gaseous Mo(iPrCp)2, name: bis(isopropylcyclopentadienyl)molybdenum by binary-encounter-Bethe (BEB) theory on Hartree-Fock orbitals with an ωB97M-V threshold (remark: not checked against measurements; Hartree-Fock's electronic state may differ from DFT's) => 8 eV total electron ionisation (EI) cross-section 0.457 Å², 10 eV total electron ionisation (EI) cross-section 1.83 Å², 12 eV total electron ionisation (EI) cross-section 3.88 Å², 15 eV total electron ionisation (EI) cross-section 7.74 Å², 20 eV total electron ionisation (EI) cross-section 16.6 Å², 30 eV total electron ionisation (EI) cross-section 29.7 Å²
a-SiO2 (4.1 OH/nm²), (1-ethyl-1,4-cyclohexadiene)(ethylbenzene)ruthenium adsorbed on a full inhibitor layer of butylphosphonic acid (bound by BuPO3H2 + OH* → PC4H10O3* + H2O; 3.4 per nm²), 1.45 nm² cell by transition-state theory on r²SCAN+rVV10 (remark: not checked against measurements; one patch of a glass that a learned potential made; the slab has a lower form; with estimated vibrations) => Arrhenius E_a for molecular desorption at 250 °C 0.72 eV, log10 of the pre-exponential for desorption of the adsorbed molecule without reaction, in s⁻¹, at 250 °C 19.1, log10(k_des/s⁻¹) for molecular desorption at 150 °C 10.4, log10(k_des/s⁻¹) for molecular desorption at 250 °C 12.1